Simulation summary

MoP [P-6m2], free-standing 1.78 nm thick (11-20) film, 11 atomic layers, 300 K, current along [1-100] by PBEsol on rescaled r2SCAN geometries (remark: not checked against measurements; functionals differ widely on its moments) → ballistic conductance per width (Fermi level shifted by -0.2 eV) 8.09 G₀/nm, ballistic conductance per width (Fermi level shifted by -0.1 eV) 8.56 G₀/nm, ballistic conductance per width (Fermi level shifted by +0.1 eV) 8.42 G₀/nm, ballistic conductance per width (Fermi level shifted by +0.2 eV) 7.16 G₀/nm